Crystal	Space group	Functional	Result	experiment
rhombohedral Ti₂Ga₆SiC	R-3m, no. 166	GGA-PBEsol	volume 15.6 Å³ per atom	-
monoclinic CsRb₂AlF₆	P2₁/m, no. 11	r²SCAN	formation energy -3.42 eV per atom	-
MgNiAl2	Cmcm	r2SCAN, from the optical spectrum	plasma energy of the free electrons 5.92 eV	-
tetragonal AgCd₄P₃	P4/mmm, no. 123	r²SCAN	volume 27.2 Å³ per atom	-
Mg2PtZn	Fm-3m	r2SCAN+rVV10	net magnetic moment 0.00 μB per atom	-
tetragonal BaRu₂Sb₂	I4/mmm, no. 139	GGA-PBEsol	density 8.26 g/cm³; states at Fermi level 0.33 per eV per atom	-
rhombohedral Y₂Rh₉Zn₈	R-3m, no. 166	r²SCAN	volume 15.8 Å³ per atom	-
Li2CaP2	I4/mmm	r²SCAN	net magnetic moment 0.00 μB per atom	-
In3AsSe2S	Cm	HSE06+D3	calculated least direct gap 1.48 eV; density 5.42 g/cm³; energy above competing phases 11 meV/atom	-
orthorhombic BiOF	Pnma, no. 62	r2SCAN+rVV10	formation energy -2.00 eV per atom	-
CuMnInSe2	Cm	r²SCAN	formation energy -0.51 eV per atom	-
monoclinic As₂TeS₂	P2₁/c, no. 14	r²SCAN	electronic permittivity by r2SCAN 9.25	-
monoclinic AgAlCl₄	Pc, no. 7	HSE	calculated band gap 5.12 eV	-
monoclinic NaLi₃MoO₅	Cc, no. 9	r2SCAN+rVV10	calculated band gap 3.34 eV	-
monoclinic wolframite ScNbO₄	-	GGA-PBEsol	density 4.85 g/cm³	-
rhombohedral La₂Ir₃Al	R-3m, no. 166	r²SCAN	volume 19.2 Å³ per atom	-
monoclinic La₃Ge₃I₂	C2/m, no. 12	r2SCAN+rVV10	formation energy -1.22 eV per atom	-
Lu2CBr2	R-3m	r2SCAN+D4	calculated band gap 1.15 eV	-
orthorhombic CsSn₂F₅	Fmm2, no. 42	HSE	calculated band gap 4.49 eV	-
SrBr2F	I4/mmm	r2SCAN+rVV10	calculated Kane energy of the transition across the least direct gap 0.02 eV	-
orthorhombic Li₂Si₅O₁₁	Aem2, no. 39	r2SCAN+rVV10	static dielectric constant 4.6	-
rhombohedral Fe₃GaN	R-3m, no. 166	r²SCAN	density 7.49 g/cm³; cohesive energy 4.41 eV/atom; states at Fermi level 0.186 per eV per atom	-
PdZr2Se4	Pm	r2SCAN, averaged at 300 K	mean hole mass 0.55 mₑ	-
monoclinic AgC₅N₆H₃	P2₁/c, no. 14	the Bethe-Salpeter equation (on r2SCAN's bands)	total oscillator strength of the first bright exciton 0.17 per nm³; height of the lowest singlet exciton above the lowest triplet 352.7 meV; best-polarised oscillator strength of the first bright exciton 0.5 per nm³; binding energy of the lowest singlet exciton by the Bethe-Salpeter equation 1.124 eV; height of the first bright exciton above the lowest singlet 50 meV; separation of the lowest singlet from the first that isn't dark 0.000 meV	-
CaMg2Bi2	P63/mmc	HSE	calculated least direct gap 0.80 eV	-
NOF	P212121	r2SCAN+D4	formation energy -0.48 eV per atom	-
monoclinic Ba(IO₃)₂	Cm, no. 8	r²SCAN	formation energy -1.14 eV per atom	Ba(IO3)2 (C2/c): formation enthalpy = -997.5 kJ/mol (298 K)
tetragonal CaHo₃Ni₄B₁₆	I4mm, no. 107	r²SCAN	formation energy -0.60 eV per atom	-
rhombohedral LuAgSe₂	R3m, no. 160	r²SCAN	electronic permittivity by r2SCAN 7.18	-
triclinic IBrCl	P-1, no. 2	rev-vdW-DF2	density 3.92 g/cm³; energy above competing phases 41 meV/atom	-
Be2SnAs2	P-3m1	HSE	density 5.26 g/cm³; energy above competing phases 172 meV/atom	-
NaPb2SbTe4	C2/m	r2SCAN+rVV10	lowest optical vibration 25 cm⁻¹; highest vibration at Γ, with the longitudinal shift 164 cm⁻¹	-